* tetragonal Pd12ZrY3 (P4/mmm, #123): r²SCAN spectral reflectance R(λ) at 450 nm 59 %, spectral reflectance R(λ) at 550 nm 55 %, spectral reflectance R(λ) at 633 nm 52 %, spectral reflectance R(λ) at 650 nm 52 %
* orthorhombic Pt2MoSi3 (Pmc2_1, #26): r²SCAN spectral reflectance R(λ) at 450 nm 44 %, spectral reflectance R(λ) at 550 nm 44 %, spectral reflectance R(λ) at 633 nm 47 %, spectral reflectance R(λ) at 650 nm 47 %
* tetragonal Sn4Ir3MgSr2 (P-4m2, #115): r²SCAN spectral reflectance R(λ) at 450 nm 38 %, spectral reflectance R(λ) at 550 nm 54 %, spectral reflectance R(λ) at 633 nm 54 %, spectral reflectance R(λ) at 650 nm 55 %
* tetragonal Ga4IrNi3La2 (P-4m2, #115): r²SCAN spectral reflectance R(λ) at 450 nm 51 %, spectral reflectance R(λ) at 550 nm 60 %, spectral reflectance R(λ) at 633 nm 57 %, spectral reflectance R(λ) at 650 nm 57 %
* rhombohedral Pd3NiSb8 (R-3, #148): r²SCAN spectral reflectance R(λ) at 450 nm 65 %, spectral reflectance R(λ) at 550 nm 63 %, spectral reflectance R(λ) at 633 nm 65 %, spectral reflectance R(λ) at 650 nm 64 %
* CuNi3O6 (Cmmm): r²SCAN+U spectral reflectance R(λ) at 450 nm 37 %, spectral reflectance R(λ) at 550 nm 38 %, spectral reflectance R(λ) at 633 nm 39 %, spectral reflectance R(λ) at 650 nm 39 %
* Y2Ni4Ga3 (Cmce): r²SCAN spectral reflectance R(λ) at 450 nm 48 %, spectral reflectance R(λ) at 550 nm 55 %, spectral reflectance R(λ) at 633 nm 58 %, spectral reflectance R(λ) at 650 nm 58 %
* orthorhombic CuPt2Sr2 (Immm, #71): r²SCAN spectral reflectance R(λ) at 450 nm 40 %, spectral reflectance R(λ) at 550 nm 43 %, spectral reflectance R(λ) at 633 nm 43 %, spectral reflectance R(λ) at 650 nm 44 %
* hexagonal AlMgSc (P6_3/mmc, #194): r²SCAN spectral reflectance R(λ) at 450 nm 42 %, spectral reflectance R(λ) at 550 nm 48 %, spectral reflectance R(λ) at 633 nm 50 %, spectral reflectance R(λ) at 650 nm 52 %
* La6Si2BiTe3 (C2/m): r²SCAN+rVV10 spectral reflectance R(λ) at 450 nm 35 %, spectral reflectance R(λ) at 550 nm 34 %, spectral reflectance R(λ) at 633 nm 31 %, spectral reflectance R(λ) at 650 nm 32 %
* tetragonal GaZnRuCo (I-4m2, #119): r²SCAN spectral reflectance R(λ) at 450 nm 47 %, spectral reflectance R(λ) at 550 nm 54 %, spectral reflectance R(λ) at 633 nm 60 %, spectral reflectance R(λ) at 650 nm 61 %
* orthorhombic Ba2SbS3 (Immm, #71): r²SCAN+rVV10 spectral reflectance R(λ) at 450 nm 18 %, spectral reflectance R(λ) at 550 nm 24 %, spectral reflectance R(λ) at 633 nm 28 %, spectral reflectance R(λ) at 650 nm 28 %
* monoclinic Cu5Ni6Ta (P2/m, #10): r²SCAN spectral reflectance R(λ) at 450 nm 58 %, spectral reflectance R(λ) at 550 nm 64 %, spectral reflectance R(λ) at 633 nm 67 %, spectral reflectance R(λ) at 650 nm 68 %
* ScNiB4 (Pbam): r²SCAN spectral reflectance R(λ) at 450 nm 40 %, spectral reflectance R(λ) at 550 nm 41 %, spectral reflectance R(λ) at 633 nm 43 %, spectral reflectance R(λ) at 650 nm 43 %
* tetragonal Sn2MgY (P4/mmm, #123): r²SCAN spectral reflectance R(λ) at 450 nm 59 %, spectral reflectance R(λ) at 550 nm 59 %, spectral reflectance R(λ) at 633 nm 63 %, spectral reflectance R(λ) at 650 nm 64 %
* rhombohedral Ni8ZrY3 (R3m, #160): r²SCAN spectral reflectance R(λ) at 450 nm 56 %, spectral reflectance R(λ) at 550 nm 62 %, spectral reflectance R(λ) at 633 nm 69 %, spectral reflectance R(λ) at 650 nm 69 %
* tetragonal Nb5H4 (I4/m, #87): r²SCAN spectral reflectance R(λ) at 450 nm 50 %, spectral reflectance R(λ) at 550 nm 53 %, spectral reflectance R(λ) at 633 nm 55 %, spectral reflectance R(λ) at 650 nm 55 %
* monoclinic In2Au7CaSi2 (C2/m, #12): r²SCAN spectral reflectance R(λ) at 450 nm 58 %, spectral reflectance R(λ) at 550 nm 63 %, spectral reflectance R(λ) at 633 nm 65 %, spectral reflectance R(λ) at 650 nm 66 %
* rhombohedral Ag2Cu3Pd6 (R-3m, #166): r²SCAN spectral reflectance R(λ) at 450 nm 57 %, spectral reflectance R(λ) at 550 nm 61 %, spectral reflectance R(λ) at 633 nm 65 %, spectral reflectance R(λ) at 650 nm 66 %
* hexagonal Al2Ir3Y (P6/mmm, #191): r²SCAN spectral reflectance R(λ) at 450 nm 56 %, spectral reflectance R(λ) at 550 nm 60 %, spectral reflectance R(λ) at 633 nm 56 %, spectral reflectance R(λ) at 650 nm 56 %
* tetragonal Cu2NiMg (P4/mmm, #123): r²SCAN spectral reflectance R(λ) at 450 nm 60 %, spectral reflectance R(λ) at 550 nm 63 %, spectral reflectance R(λ) at 633 nm 61 %, spectral reflectance R(λ) at 650 nm 62 %
* orthorhombic Al3Zn2Mg (Immm, #71): r²SCAN spectral reflectance R(λ) at 450 nm 81 %, spectral reflectance R(λ) at 550 nm 75 %, spectral reflectance R(λ) at 633 nm 73 %, spectral reflectance R(λ) at 650 nm 72 %
* orthorhombic ZnAg (Cmcm, #63): r²SCAN spectral reflectance R(λ) at 450 nm 61 %, spectral reflectance R(λ) at 550 nm 70 %, spectral reflectance R(λ) at 633 nm 75 %, spectral reflectance R(λ) at 650 nm 76 %
* Sc2Ti2Ge2C (I4/mmm): r²SCAN spectral reflectance R(λ) at 450 nm 46 %, spectral reflectance R(λ) at 550 nm 47 %, spectral reflectance R(λ) at 633 nm 47 %, spectral reflectance R(λ) at 650 nm 47 %
* ZrCoSi3 (Cmmm): r²SCAN spectral reflectance R(λ) at 450 nm 46 %, spectral reflectance R(λ) at 550 nm 49 %, spectral reflectance R(λ) at 633 nm 50 %, spectral reflectance R(λ) at 650 nm 49 %
* orthorhombic W5Nb (Cmmm, #65): r²SCAN spectral reflectance R(λ) at 450 nm 52 %, spectral reflectance R(λ) at 550 nm 55 %, spectral reflectance R(λ) at 633 nm 58 %, spectral reflectance R(λ) at 650 nm 59 %
* tetragonal In3Pt12Ti (P4/mmm, #123): r²SCAN spectral reflectance R(λ) at 450 nm 60 %, spectral reflectance R(λ) at 550 nm 66 %, spectral reflectance R(λ) at 633 nm 65 %, spectral reflectance R(λ) at 650 nm 64 %
* AgGa4Al7 (P-3m1): r²SCAN spectral reflectance R(λ) at 450 nm 90 %, spectral reflectance R(λ) at 550 nm 90 %, spectral reflectance R(λ) at 633 nm 91 %, spectral reflectance R(λ) at 650 nm 91 %
* trigonal PdBiSe (P3m1, #156): r²SCAN spectral reflectance R(λ) at 450 nm 63 %, spectral reflectance R(λ) at 550 nm 70 %, spectral reflectance R(λ) at 633 nm 65 %, spectral reflectance R(λ) at 650 nm 64 %
* hexagonal Zr3C2P (P6_3/mmc, #194): r²SCAN spectral reflectance R(λ) at 450 nm 42 %, spectral reflectance R(λ) at 550 nm 52 %, spectral reflectance R(λ) at 633 nm 50 %, spectral reflectance R(λ) at 650 nm 48 %
* orthorhombic Al2ZnCa2 (Immm, #71): r²SCAN spectral reflectance R(λ) at 450 nm 57 %, spectral reflectance R(λ) at 550 nm 63 %, spectral reflectance R(λ) at 633 nm 65 %, spectral reflectance R(λ) at 650 nm 64 %
* tetragonal Al4Ga3Ba (P4/mmm, #123): r²SCAN spectral reflectance R(λ) at 450 nm 68 %, spectral reflectance R(λ) at 550 nm 60 %, spectral reflectance R(λ) at 633 nm 64 %, spectral reflectance R(λ) at 650 nm 65 %